4H-SiC in P63mc, Ti on Si's site next to interstitial C, 4H polytype, charge -2, on the Si site with 4 C at 1.88 to 1.89 Å and the C site with 4 Si at 1.88 to 1.90 Å | r2SCAN meta-GGA (remark: such values missed their lab check) | initial-state shift in C 1s core-electron binding energy (ΔCEBE) from its perfect-crystal value, for a single atom 3.1 Å from the defect center: -1.07 eV | initial-state shift in C 1s core-electron binding energy (ΔCEBE) from its perfect-crystal value, for a single atom 3.6 Å from the defect center: -1.01 eV | initial-state shift in C 1s core-electron binding energy (ΔCEBE) from its perfect-crystal value, for a single atom 3.9 Å from the defect center: -0.63 eV
C in Fd-3m, Mg at a substitutional site next to N at a substitutional site, charge -1 | r2SCAN meta-GGA (remark: such values missed their lab check; one k-point can split like atoms by about 0.3 eV) | C 1s binding-energy shift from the defect-free crystal in the initial-state approximation (average of 3 atoms 1.9 Å from the defect center): 0.58 eV | C 1s binding-energy shift from the defect-free crystal in the initial-state approximation (average of 3 atoms 2.3 Å from the defect center): -4.05 eV | C 1s binding-energy shift from the defect-free crystal in the initial-state approximation (average of 5 atoms 2.6 Å from the defect center): -0.41 eV | C 1s binding-energy shift from the defect-free crystal in the initial-state approximation (average of 2 atoms 2.7 Å from the defect center): -0.95 eV | C 1s binding-energy shift from the defect-free crystal in the initial-state approximation (average of 3 atoms 3.1 Å from the defect center): -0.41 eV | C 1s binding-energy shift from the defect-free crystal in the initial-state approximation (average of 3 atoms 3.4 Å from the defect center): -1.08 eV